First-principles data

We ran r2SCAN with HSE06 band edges on Gd5Si3 on Ge(001) (remark: 4f levels left out) and found that its electron barrier is 0.245 eV and its hole barrier is 0.408 eV.
When a face-centered cubic Al(110)/orthorhombic KCuO2(110) stack is calculated with r2SCAN+rVV10 with HSE06 band edges (remark: this method failed a lab check: a barrier's change between two metals on one substrate), the electron barrier is 0.545 eV and the hole barrier is 2.40 eV.
We ran r2SCAN+rVV10 on orthorhombic Ag2SeO4(011) deposited on orthorhombic perovskite BaTiO3(010) and found that its work of separation is 1.32 J/m², its shortest distance across is 2.30 Å and its interface dipole is -0.365 eV.
We ran r2SCAN+rVV10 with HSE06 band edges on cubic YN(100)/cubic RuGe(100) and found that its valence offset (film less substrate) is -0.625 eV and its conduction offset (film less substrate) is -0.110 eV.
When Fm-3m TiN(100) on Fm-3m Ar(100) is calculated with r2SCAN+rVV10 with HSE06 band edges (remark: this method failed a lab check: a barrier's change between two metals on one substrate), the electron barrier is 1.99 eV and the hole barrier is 8.42 eV.
When rhombohedral CaGa2As2(11-20) deposited on orthorhombic CsS(011), coincidence cell 2 is calculated with r2SCAN+rVV10, the work of separation is 0.488 J/m², the shortest distance across is 2.40 Å and the interface dipole is 2.36 eV.
As measured, Ni on Al2O3 has a work of adhesion of 0.518 J/m² (polycrystal, solid metal, sintered at 1400 C in Ar). We ran r2SCAN+rVV10 on Ni(001)/Al2O3(01−12) (corundum type) (remark: this method failed a lab check: a work of adhesion's change between two substrates) and found that its work of separation is 1.61 J/m², its work of adhesion (at most twice the metal's surface energy) is 1.61 J/m² and its contact angle is 117 degrees.
When orthorhombic Zr3AlN(001) deposited on rhombohedral MgCN2(01-12) is calculated with r2SCAN+rVV10, the shortest distance across is 2.22 Å and the interface dipole is 0.906 eV.
We ran r2SCAN+rVV10 on TeO2/MoS2 bilayer and found that its binding energy is 16.5 meV/Å², its spacing is 3.12 Å and its interface dipole is -0.0895 eV.
When Li4Ta3NbO12 (R3) is calculated with DFT (r2SCAN), the net magnetic moment is 0.00 μB per atom.
When hexagonal NbN(10-10) deposited on orthorhombic In4Se3(010) is calculated with r2SCAN+rVV10 (remark: this method failed a lab check: work of separation), the work of separation is 0.308 J/m².
We ran r2SCAN+rVV10 on rhombohedral Y2C(0001) deposited on tetragonal Ta2Si(101) and found that its work of separation is 2.85 J/m², its shortest distance across is 2.88 Å and its contact potential is -0.0439 eV.
We ran HSE06 with r2SCAN's spin-orbit shift on CF/InSe bilayer and found that its calculated lower sheet's gap is 2.39 eV and its calculated upper sheet's gap is 4.91 eV.
We ran r2SCAN+rVV10 on cubic ZnS(110) deposited on monoclinic Y2SiO5(20-1) and found that its work of separation is 0.658 J/m², its shortest distance across is 1.94 Å and its interface dipole is 1.09 eV.
We ran r2SCAN+rVV10 with HSE06 band edges on tetragonal SnO2(100)/tetragonal PdS(110), coincidence cell 2 and found that its valence offset (film less substrate) is -1.53 eV and its conduction offset (film less substrate) is 0.437 eV.
We ran DFT (r2SCAN) on Ba2TaO4 (I4/mmm) (remark: the crystal is unstable) and found that its energy given off on taking up solid Cu is 0.08 eV per Cu atom.
When Fd-3m HfW2(100) on P4/nmm CuMnAs(001) is calculated with r2SCAN+rVV10, the work of separation is 4.27 J/m², the shortest distance across is 2.48 Å and the contact potential is -0.794 eV.
We ran r2SCAN+rVV10 with HSE06 band edges on half-Heusler YPtSb(110)/NaCl-type KI(100) and found that its valence offset (film less substrate) is 3.64 eV and its conduction offset (film less substrate) is -0.425 eV.
When face-centered cubic Pd(111) deposited on cubic HfO2(111) is calculated with r2SCAN+rVV10, the shortest distance across is 2.15 Å and the interface dipole is 0.208 eV.
When tetragonal Hf3Ge2(100) deposited on orthorhombic InGaN2(110) [wurtzite (10-10)] is calculated with r2SCAN+rVV10, the shortest distance across is 2.01 Å and the interface dipole is -0.637 eV.
When the interface of In0.1875Ga0.8125As0.75P0.25 with In0.125Al0.875As0.125P0.875 grown on GaAs(001) is calculated with HSE06 with spin–orbit coupling, the electron barrier from the first layer into the second is -0.0985 eV, the hole barrier from the first layer into the second is 0.718 eV, the calculated first layer's gap is 1.31 eV and the calculated second layer's gap is 1.93 eV.
We ran r2SCAN+rVV10 on cubic CoSi2(111) deposited on rutile-type IrO2(110), coincidence cell 2 and found that its work of separation is 3.21 J/m², its shortest distance across is 1.65 Å and its contact potential is -0.885 eV.
We ran r2SCAN+rVV10 on hexagonal Nd(0001) deposited on cubic AlAs(110) (remark: this method failed a lab check: work of separation) and found that its work of separation is 2.07 J/m².
When Fm-3m PbSe(100) on P-3m1 CaMg2N2(0001) is calculated with r2SCAN+rVV10, the work of separation is 0.713 J/m², the shortest distance across is 2.45 Å and the interface dipole is 0.868 eV.